Crystal	Symmetry	System	Theory	Remark	Result
aluminum nitride (AlN)	-	pair made of a Si substitutional on Al and a Zr substitutional on Al (Si_Al–Zr_Al), lowest-energy configuration for each charge state	r²SCAN	the pair may not be bound; not checked against measurements	relaxation volume (charge +2, Fermi level at the valence band top) 5.9 Å³; relaxation volume (charge +2, Fermi level at the conduction band bottom) 19.4 Å³; slope of the formation energy with tensile biaxial strain in the (001) plane (charge +2, Fermi level at the valence band top) 22 meV/%; slope of the formation energy with tensile strain under uniaxial stress along [100] (charge +2, Fermi level at the valence band top, minimum over orientations) -10 meV/%; slope of the formation energy with tensile strain under uniaxial stress along [100] (charge +2, Fermi level at the valence band top, maximum over orientations) 17 meV/%
hydroxylated α-Al2O3(0001), with 15.3 bridging OH per nm²	-	reaction O-H* + Sb(OEt)3 → O-Sb(OEt)2* + EtOH (first ligand exchange), 1.37 nm² cell	transition-state theory on rev-vdW-DF2//r2SCAN+rVV10	r2SCAN+rVV10 missed its lab check on barriers; this method's largest rise lies between other states	log10 of the rate constant of crossing the barrier in s⁻¹ (from the adsorbed state, 100 °C) 5.8; log10 of the rate constant of crossing the barrier in s⁻¹ (from the adsorbed state, 200 °C) 7.2; log10 of the rate constant of crossing the barrier in s⁻¹ (from the adsorbed state, 300 °C) 8.1; log10 of the rate constant of crossing the barrier in s⁻¹ (from the adsorbed state, 400 °C) 8.7
Al(111) surface alloy with 25 at.% Ni in the outermost layer	-	-	GGA-PBEsol	the clean slab's structure differs between functionals; the added element's arrangement is assumed	work function 4.05 eV
amorphous In-Ga oxide (In:Ga = 1:5)	-	O atom (bonded to 3 Ga; 3.85 Å from the defect) at interstitial H (charge -1; as a hydroxyl; nearest metals Ga at 2.4 Å, Ga at 2.5 Å, Ga at 2.5 Å, Ga at 2.7 Å and Ga at 2.8 Å)	LAK on r2SCAN geometries	such values missed their lab check; a learned potential made the glass; metals trap two of the electrons, and in HSE06 such forms are almost never as stable as charge +1	quadrupole coupling C_Q of ¹⁷O 4.89 MHz
chlorine-covered α-cristobalite SiO2(101) at 4.9 Cl atoms/nm²	-	etch step (*O)2SiCl2 + HCl(g) + H2O(g) → (*O)SiCl3 + *OH + H2O(g) (HCl breaking the Si-O back bond, with H2O as the proton's relay; once the site has reacted with 1 HCl), in-plane cell area of 1.63 nm²	r2SCAN+rVV10	not checked against measurements; a better way to the gas may need less	desorption energy of the gaseous product 0.60 eV
CuAu-I ordered InGaAs2	P-4m2	Os on Ga's site, an ordered alloy, in its lowest form at each charge	HSE	not checked against measurements	lowest principal value of the elastic dipole (positive if it expands the crystal) (charge +1, Fermi level at the valence band top) -2.5 eV; middle principal value of the elastic dipole (positive if it expands the crystal) (charge +1, Fermi level at the valence band top) -0.2 eV; highest principal value of the elastic dipole (positive if it expands the crystal) (charge +1, Fermi level at the valence band top) -0.2 eV
polar o-phase (Pca21) ZrO2 (101) film with 6 layers of metal ions and vacuum on both sides	-	polar axis: c, cell area: 37 Å², adsorbed H2O: 3 per face, H⁺ moved from positive to negative face: 1	r2SCAN+rVV10	not checked against measurements	mean bond length of H2O bound to 1 cation (at the polarization's positive face) 2.29 Å; mean Bader charge of H2O bound to 1 cation (at the polarization's positive face) -0.01 e
bond-breaking step HCOOH* → HCO* + OH* on Ru(10-15) with a pre-adsorbed PhEt layer of 1.8 nm⁻²	-	1.69 nm² cell, PhEt: ethylbenzene	r2SCAN+rVV10//rev-vdW-DF2	the same calculation in rev-vdW-DF2 missed its lab check on clean surfaces' barriers	reverse activation barrier from the separately adsorbed products 1.08 eV
amorphous gallium zinc oxide with an atomic Ga:Zn ratio of 1:5	-	Zn atom (bonded to 4 O at 1.90 to 2.03 Å) (the lower in coupling of 2 such), pristine structure from quench run 4	r2SCAN with semicore states	such values missed their lab check; a learned potential made the glass; the sign means little, as η is near 1	quadrupole coupling C_Q of ⁶⁷Zn -21.9 MHz
bare Pt(111)	-	ordered monolayer of the thiol C2H6S (R-SH → RS* + ½ H2, R = ethyl), 3.75 molecules per nm², 1 per cell	rev-vdW-DF2	not checked against measurements	reaction energy per molecule (from the uncoated surface and the gas, negative if favourable) -1.65 eV; reaction energy per area (from the uncoated surface and the gas, negative if favourable) -6.2 eV/nm²; work function of the uncoated surface 5.97 eV
rutile SnO2	P42/mnm	Al on Sn's site next to Nb on Sn's site, charge +1, spin 1/2, about Cs symmetry, nucleus: O with 1 Al at 2.03 Å and 2 Sn at 2.22 to 2.25 Å, with the most spin	HSE	-	principal ¹⁷O hyperfine value (smallest in size) 74.2 MHz; principal ¹⁷O hyperfine value (middle in size) 75.9 MHz; principal ¹⁷O hyperfine value (largest in size) -311 MHz; core-polarization part of the isotropic ¹⁷O hyperfine coupling 111 MHz
O vacancy near the interface of a-Al2O3 on In2O3(001) in the bixbyite (Ia-3) structure	-	distance to interface 2 = 5.1 Å, in a-Al2O3, Al coordination number 3	HSE	one site in one model; one charge is only metastable; this method missed its lab check	transition level above valence band of bixbyite In2O3 (+1/0) 3.70 eV; transition level below conduction band of bixbyite In2O3 (+1/0) -1.10 eV; transition level above valence band of amorphous Al2O3 (+1/0) 3.44 eV; transition level below conduction band of amorphous Al2O3 (+1/0) 2.00 eV